tetragonal NpRb2O4 (I4/mmm) / r2SCAN+U / EFG tensor eigenvalue V_zz for Rb -1.37 ×10²¹ V/m² / EFG asymmetry parameter η at the Rb site 0.00 / Rb quadrupolar coupling magnitude 4.42 MHz / position of the highest-frequency peak in the rubidium NQR spectrum 2.21 MHz
KNaSe (Pnma) / GW (G0W0 from r2SCAN) / calculated band gap 4.2 eV